PBEsol+U+D4 run on AlN (F-43m), Zn substituting for Al, 1 in 27 finished: calculated width of the largest electronic gap close to EF = 2.950 eV, calculated E_LUMO − E_HOMO = 0.000 eV [experiment: undoped AlN (zinc blende, F-43m): band gap 5.34 eV (indirect)]
DFT-PBEsol run on Sc5Ru4Au (110) (P4/mmm), 4.5 Å thick (remark: doubtful) finished: density of electronic states g(E) within roughly 0.2 eV on either side of the Fermi level = 0.695 states/eV per atom
MACE-MPA-0+D3(BJ) (machine-learned potential) run on ordered Cd0.75Hg0.25S (Pm) finished: average volume per atom = 25.5 A^3/atom
HSE03 run on CdI2, sheet finished: VBM depth below vacuum = 6.91 eV
DFT-PBEsol run on RuIr2Co (I-4m2) finished: C33 = 575.7 GPa, C44 = 256.8 GPa, VRH Poisson's ratio = 0.250
BEEF-vdW run on Ta2Ni3 (P4/nmm), vanadium dopant on a Ta site (10-fold site), 1 of 16 replaced (remark: doubtful: it includes the strain energy of another functional's geometry) finished: ΔE_sub = 0.51 eV
DFT-r2SCAN run on Zr6PdIn (100) (I4/mmm), 6.6 Å thick finished: average nearest-neighbour interatomic distance = 2.964 angstrom, separation of the film's two opposite outermost atomic planes = 4.594 angstrom, shortest interatomic distance = 2.798 angstrom
r²SCAN-L run on cubic perovskite BaNbO3 (Pm-3m), point defect Zn_Nb, 1 of 8 replaced (remark: doubtful: it includes the strain energy of another functional's geometry) finished: ΔE_sub = 1.88 eV
SevenNet-0 (machine-learned potential) run on Fe3Ga2 (R-3m), point defect Sn_Ga, 1 of 14 replaced finished: ΔE_sub = 0.86 eV
PET-OMat-S (machine-learned potential) run on Co2AgCu (R3m) finished: lowest optical phonon frequency at Γ (imaginary shown as negative) = 60.16 cm^-1
DFT (LDA) run on Cs2MnSe2 (Ibam), point defect F_i^{×}, 30-atom supercell, elemental reference states (remark: not the ground state; doubtful: it includes the strain energy of another functional's geometry) finished: E_form = -3.23 eV
DFT (LDA) run on TiCu6GeSe8 (I-4m2), point defect P_Se (next to 3 Cu and 1 Ti), 1 of 16 replaced (remark: doubtful: it includes the strain energy of another functional's geometry) finished: ΔE_sub = 1.19 eV
DFT-r2SCAN run on Mg2RuPt9 (P4/mmm) finished: density of electronic states g(E) within roughly 0.4 eV on either side of the Fermi level = 0.915 states/eV per atom
TASK run on TiCo2NiSi2 (P2_1/m) finished: density of electronic states g(E) within roughly 0.4 eV on either side of the Fermi level = 0.576 states/eV per atom
DFT-r2SCAN run on V8Ga4BC3 (R3m) finished: theoretical density = 6.394 g/cm3, average nearest-neighbour interatomic distance = 2.187 angstrom, a = 5.822 angstrom, unit-cell parameter c = 19.46 angstrom, avg. distance from C to its 6 NNs = 2.018 angstrom, avg. distance from B to its 6 NNs = 2.055 angstrom
DFT-HSE06 run on Chevrel-phase Mo3Se4 finished: calculated width of the largest electronic gap close to EF = 1.458 eV, calculated E_LUMO − E_HOMO = 0.156 eV [experiment: band gap 0 eV (Chevrel phase, a metal, no gap)]
DFT (LDA) run on ordered Ga0.5Al0.5P (Cm) (remark: doubtful) finished: conduction-band effective mass = 0.34 m0
DFT-r2SCAN run on NaO2Br (P2_1/c), point defect V_Br^{×}, supercell size: 32 atoms (remark: doubtful) finished: calculated width of the largest electronic gap close to EF = 0.374 eV
DFT-r2SCAN run on CsBrF6 (11-20) (R-3m), 11.5 Å thick finished: calculated direct band gap = 3.893 eV
PET-OMat-S (machine-learned potential) run on AlB3P2As2 (P3m1), S substituting for P (site 1 of 2), 1 in 8 finished: ΔE_sub = 1.51 eV
DFT-r2SCAN run on CsRb2Ag3Sb2 (R-3m) finished: harmonic average of the effective mass of holes over crystal directions = 0.655 m0, G_VRH = 9.54 GPa, VRH-averaged elastic modulus E = 24.59 GPa, C11 = 30.85 GPa, C12 = 11.79 GPa, C13 = 13.89 GPa
DFT-HSE06 run on KCuS (Pnma), point defect I_S, 1 of 8 replaced finished: ΔE_sub = 1.92 eV
optPBE-vdW run on 1T-VS2 (P-3m1), F substituting for S, 25% F finished: density of electronic states g(E) within roughly 0.4 eV on either side of the Fermi level = 0.714 states/eV per atom, DOS spin polarization near EF = 57.97 %, total magnetization of the cell = 2.515 μ_B, largest atomic spin magnetic moment = 1.852 μ_B
DFT-r2SCAN run on ErPd2In (Fm-3m), (110) surface, 9.4 Å film finished: density of electronic states g(E) within roughly 0.2 eV on either side of the Fermi level = 1.216 states/eV per atom, DOS spin polarization near EF = -60.79 %, largest atomic spin magnetic moment = 2.915 μ_B
SOGGA run on ordered HgS0.25Te0.75 (P-4m2) finished: C33 = 56.07 GPa, C44 = 18.01 GPa, VRH Poisson's ratio = 0.370
r²SCAN+D4 run on Sr3SiO (001) (Pnma), 3.5 Å thick finished: VBM depth below vacuum = 2.50 eV
DFT-PBEsol run on Nb2Ru (P-3m1), (11-20) surface, 6.7 Å film finished: calculated band-gap energy = 0.00 eV
r²SCAN+D3(BJ) run on 1T-ZrTe2, point defect Na_Zr, 1 of 9 replaced finished: density of electronic states g(E) within roughly 0.4 eV on either side of the Fermi level = 0.342 states/eV per atom
TM run on Pd3CuGa2 (110) (P4/mmm), 6.6 Å thick finished: calculated band-gap energy = 0.00 eV
DFT-r2SCAN run on Pb4SnSSe4 (R3m) (remark: doubtful) finished: harmonic average of the effective mass of holes over crystal directions = 0.115 m0
HISS run on IrF4 (Fdd2), (100) surface, 14.0 Å film finished: largest atomic spin magnetic moment = 1.704 μ_B
optB86b-vdW run on Mg3Pd3In (R-3m), Au substituting for Pd, 1 in 12 finished: density of electronic states g(E) within roughly 0.4 eV on either side of the Fermi level = 0.368 states/eV per atom